Simulation summary

optB88-vdW//rev-vdW-DF2 predicts that the reaction BHBr* → BBr* + H* on Mo(110) (remark: not checked against measurements) has a reaction energy for separately adsorbed reactants and products of -0.04 eV.
r2SCAN+rVV10//rev-vdW-DF2 gives decomposition of adsorbed CH3C(C)(CH2)NH2 to adsorbed CH3C(C)NH2 and adsorbed CH2 on the Co(0001) surface (remark: not checked against measurements) a reaction energy for separately adsorbed reactants and products of -0.03 eV.
PBE0-D3(BJ) on r2SCAN+rVV10 geometries gives the reaction Ti-O + HF → Ti-F + H-O of one molecule with one Ti-O bond in amorphous TiO2 (at one 1.92 Å bond picked as typical, with the attacked Ti bonded to 6 O, and the leaving O to 3 Ti at angles of 97° and 155° to the bond) (remark: the same calculation in r2SCAN+rVV10 missed its lab check on reaction energies; a learned potential made the glass; the search is unsure in glasses with a metal; the molecule splits at another bond first; the attacked bond doesn't fully break) a ΔE_rxn (vs. free molecule + empty glass, negative = favourable) of -0.02 eV.
optB88-vdW//r2SCAN+rVV10 predicts that the reaction O-H* + RuCpEt(CO)2 → O-RuEt(CO)2* + CpH (RuCpEt(CO)2 = dicarbonyl(cyclopentadienyl)(ethyl)ruthenium) on hydroxylated m-ZrO2(-111) with 4.5 bridging OH/nm² (supercell area of 1.33 nm²) (remark: not checked against measurements) has a ΔE_rxn (separated reactants → adsorbed products) of 0.04 eV, a ΔE_r for non-interacting reactants going to non-interacting products of 0.96 eV, a reaction energy from the separated reactants to the separated products, with the surface annealed of 0.41 eV and a desorption energy E_des of the gas-phase product of 0.92 eV.
r2SCAN+rVV10//rev-vdW-DF2 predicts that the elementary step SiHI3* + * → SiI3* + H* on CoSi2(111) with Si termination (remark: not checked against measurements) has a reaction energy for separately adsorbed reactants and products of -1.43 eV.
rev-vdW-DF2 gives the reaction cyclo[C(CH2CH3)CH2CHCHCHCH]* → PhEt* + H* on Ru(10-11) (PhEt: ethylbenzene) (remark: not checked against measurements) a reaction energy for separately adsorbed reactants and products of -0.78 eV.
HSE06-D3(BJ)//r2SCAN+rVV10 predicts that the reaction OH* + APTES → C9H22NO3Si* + H2O (APTES = (3-aminopropyl)triethoxysilane) on methylated amorphous SiO2 (a model of SiOCH), with 2.8 Si-CH3 and 1.4 OH per nm² (1.45 nm² cell) (remark: not checked against measurements; one patch of a glass that a learned potential made; the slab may have a lower form) has a ΔE_rxn (separated reactants → adsorbed products) of -0.65 eV, a ΔE_r for non-interacting reactants going to non-interacting products of -0.27 eV and a desorption energy E_des of the gas-phase product of 0.39 eV.
optB88-vdW//rev-vdW-DF2 predicts that dissociation of cyclo[CH(SiCl3)CHCHCHCH]* into cyclo[CH(SiCl2)CHCHCHCH]* and Cl* on the Ru/Si-terminated (110) slab of CsCl-type RuSi (remark: not checked against measurements) has a reaction energy for separately adsorbed reactants and products of -0.66 eV.
RPBE//rev-vdW-DF2 predicts that the reaction SiCl2F2* → SiCl2F* + F* on Si-terminated C54-TiSi2(111) (remark: not checked against measurements) has a reaction energy for separately adsorbed reactants and products of -0.02 eV.
r2SCAN+rVV10 gives the reaction Hf(NO3)4 → HfN4O12* (with its ring open) at a full inhibitor layer of butanethiol (bound by BuSH → C4H9S* + ½ H2; 6.1 per nm²) on clean (111) surface of copper (supercell area of 1.48 nm²) (remark: not checked against measurements; a product has no bond to the surface, and might desorb; a surface atom is drawn up, over an unknown barrier) a ΔE_rxn (separated reactants → adsorbed products) of 0.49 eV.
rev-vdW-DF2 gives the dissociation of adsorbed CH3OH into adsorbed CH2OH and H on Cl-precovered Rh(111) (7.0 Cl atoms per nm²) (A = 1.01 nm²) (remark: not checked against measurements) a reaction energy for separately adsorbed reactants and products of 0.47 eV.
rev-vdW-DF2 predicts that the reaction Sc(C2H5)Cp2* → ScCp2* + C2H5* on Al/Sc-terminated Al3Sc(111) (remark: this method puts whole depositions too far uphill) has a reaction energy for separately adsorbed reactants and products of -0.49 eV.
rev-vdW-DF2 gives bond cleavage in SiFCH3* yielding CH3* and SiF* on a hexagonal MoSi2(10-11) surface terminated by Si atoms (remark: not checked against measurements) a reaction energy for separately adsorbed reactants and products of -0.11 eV.
r2SCAN+rVV10//rev-vdW-DF2 gives *Ir(CH2CHCH2) → *Ir(CH2CHCH) + *H over Ir(211) (remark: this method puts whole depositions too far uphill) a reaction energy for separately adsorbed reactants and products of -0.41 eV.
optB88-vdW//r2SCAN+rVV10 gives the reaction [CH3O]* + Mo(PhEt)2 → [CH3O]Mo(PhEt)* + PhEt (Mo(PhEt)2 = bis(ethylbenzene)molybdenum) at a full inhibitor layer of trimethoxy(propyl)silane (bound by Si(nPr)(OMe)3 → SiC5H13O2* + CH3O*; 1.7 per nm²) on pristine TiN(100) (supercell area of 1.78 nm²) (remark: not checked against measurements) a ΔE_rxn (separated reactants → adsorbed products) of 0.98 eV and a ΔE_r for non-interacting reactants going to non-interacting products of 0.32 eV.
optB88-vdW//rev-vdW-DF2 gives the reaction CH3OH* → CH3* + OH* on Al-terminated γ-TiAl(110) (remark: not checked against measurements) a reaction energy for separately adsorbed reactants and products of -1.24 eV.
r2SCAN+rVV10//rev-vdW-DF2 predicts that the reaction Mo(NH2)Cl4* → MoCl4* + NH2* on Mo/N-terminated β-Mo2N(001) (remark: this method puts whole depositions too far uphill; may include the slab's own magnetism) has a reaction energy for separately adsorbed reactants and products of -0.33 eV.
optB88-vdW//rev-vdW-DF2 gives the reaction cyclo[CH(SiH2)CHCHCHCH]* → (Cp)* + SiH2* on Si-terminated MnP-type RhSi(011) (axes b < a < c) (remark: not checked against measurements) a reaction energy for separately adsorbed reactants and products of 0.53 eV.
HSE06-D3(BJ)//r2SCAN+rVV10 predicts that the reaction [C2H3O2]* + MoOF4 → F* + [C2H3O2]MoOF3 at a full inhibitor layer of acetic acid (bound by AcOH + NH2* → C2H3O2* + NH3; 4.3 per nm²) on amorphous Si3N4 film surface with NH2 and NH site densities of 4.3 and 4.3 nm⁻², respectively (supercell area of 1.16 nm²) (remark: not checked against measurements; its edge-sharing tetrahedra may be unusually reactive; one patch of a glass that a learned potential made; the slab has a lower form) has a ΔE_r for non-interacting reactants going to non-interacting products of -0.09 eV.
rev-vdW-DF2//r2SCAN+rVV10 predicts that the reaction iPrOH → OiPr* + H* (by O-H scission; iPrOH = isopropanol) on amorphous Al2O3 with 7.2 OH per 100 Å² of surface (supercell area of 1.11 nm²) (remark: not checked against measurements; one patch of a glass that a learned potential made; the product is barely a minimum; the slab has a lower form) has a ΔE_rxn (separated reactants → adsorbed products) of -0.56 eV.
rev-vdW-DF2 predicts that CH3CHCHC(CH3)O(a) → CH3CCHC(CH3)O(a) + H(a) on the Al-terminated (001) face of θ-CuAl2 (remark: not checked against measurements) has a reaction energy for separately adsorbed reactants and products of 0.28 eV.
optB88-vdW//rev-vdW-DF2 predicts that CH2NH* → CH2* + NH* on the Ni/Si-terminated NiSi(010) surface (b < a < c) (remark: not checked against measurements) has a reaction energy for separately adsorbed reactants and products of -0.58 eV.
ωB97M-V//r2SCAN+rVV10 predicts that the etch step (*Si)2(*SiF)SiF + F2(g) → (*Si)2SiF2 + *SiF2 (F2 breaking the Si-Si dimer bond) on Si(100) 2×1 with both atoms of every dimer bearing one F (cell area 1.18 nm²) (remark: not checked against measurements) has a reaction energy referenced to the separated reactants of -8.64 eV.
rev-vdW-DF2 predicts that the dissociation of adsorbed NO into adsorbed N and O on Al/Ir-terminated IrAl(110) (remark: not checked against measurements) has a reaction energy for separately adsorbed reactants and products of -1.67 eV.